Simulation summary

formula & symmetry & theory & result \\
\hline
Fr2TlAgI6 & Fm-3m & r2SCAN+rVV10 & nearest neighbours (Ag–I) 2.92 Å; nearest neighbours (Tl–I) 3.03 Å; nearest neighbours (Fr–I) 4.21 Å \\
monoclinic MgAg3Cl8 & C2/m & r2SCAN+rVV10 & nearest neighbours (Ag–Cl) 2.45 Å; nearest neighbours (Mg–Cl) 2.47 Å \\
hexagonal SnZnTi4C2 & P-6m2 & r2SCAN & nearest neighbours (Ti–C) 2.12 Å; nearest neighbours (Ti–Zn) 2.86 Å; nearest neighbours (Ti–Sn) 2.95 Å \\
triclinic Np3PaRb2O12 & P1 & r2SCAN & nearest neighbours (Np–O) 1.93 Å; nearest neighbours (Pa–O) 2.10 Å; nearest neighbours (Rb–O) 2.94 Å \\
tetragonal Zn5IrNi4 & P4/mmm & r2SCAN & nearest neighbours (Ni–Zn) 2.47 Å; nearest neighbours (Ir–Zn) 2.58 Å \\
cubic PtCs2F6 & Fm-3m & r2SCAN & nearest neighbours (Pt–F) 1.95 Å; nearest neighbours (Cs–F) 3.21 Å \\
triclinic CoAg4F7 & P-1 & r2SCAN+U & nearest neighbours (Co–F) 1.87 Å; nearest neighbours (Ag–F) 2.22 Å \\
trigonal Ru3ThY2 & P-3m1 & r2SCAN & nearest neighbours (Th–Ru) 2.96 Å; nearest neighbours (Y–Ru) 2.96 Å \\